{"formula": "GeSiZr", "sg": "F222, No. 22", "xc": "DFT-r2SCAN", "ΔEf [eV/atom]": -0.52}
{"formula": "HfS3SeSn", "case": "2D slab, in-plane uniaxial ε = +1.6%, ⊥ shortest lattice translation", "xc": "DFT-PBE", "lateral strain ε_lat (in-plane) [%]": -0.253}
{"formula": "IrMn3", "sg": "P63/mmc, No. 194", "xc": "DFT-r2SCAN", "density of states N(E) averaged over approximately EF ± 0.2 eV [states/eV per atom]": 1.079}
{"formula": "InNi2Sb", "sg": "Immm, No. 71", "case": "under 6 GPa", "xc": "RPBE", "mean atomic volume [Å3/atom]": 15.9}
{"formula": "ClCrP", "case": "2D slab, in-plane uniaxial ε = +2%, ⊥ shortest lattice translation", "xc": "CHGNet 0.3.0 (machine-learned potential)", "elastic strain energy [meV atom⁻¹]": 0.759, "2D uniaxial stress σ (positive in tension) [N/m]": 0.226}
{"formula": "CuVSeTe", "sg": "Pmm2", "xc": "rev-vdW-DF2", "density of states N(E) averaged over approximately EF ± 0.4 eV [states/eV per atom]": 0.961, "largest atomic spin magnetic moment [μ_B]": 0.251}
{"formula": "B2 MoW", "xc": "DFT (LDA)", "ΔEf [eV/atom]": -0.01}
{"formula": "Ga2Hg2Se3Te", "sg": "P3m1, No. 156", "xc": "PBE+D3(BJ)", "ΔEf [eV/atom]": -0.21}